When Br substituting for S (next to 1 Ag, 1 In and 2 Sb) in AgInSbS4 (space group Imma) (1 in 16) is calculated with LDA, the substitution energy is -0.76 eV. When I_{S} (site 2 of 3) in Ag3PS4 (space group Pmn21, orthorhombic) (1 of 16 replaced) is calculated with PBEsol, the substitution energy is 0.82 eV. We ran r2SCAN+D3(BJ) on Sb_{Ge} (site 1 of 3) in AgGa3Ge4Sr2 (space group C222, orthorhombic) (1 of 12 replaced) and found that its mean density of states in a window of roughly ±0.4 eV centred on EF is 0.289 states/eV per atom. When the (11-20) surface of PdNiCuIn2 (space group P3m1) (8.6 Å film) is calculated with PBEsol, the workfunction is 4.48 eV.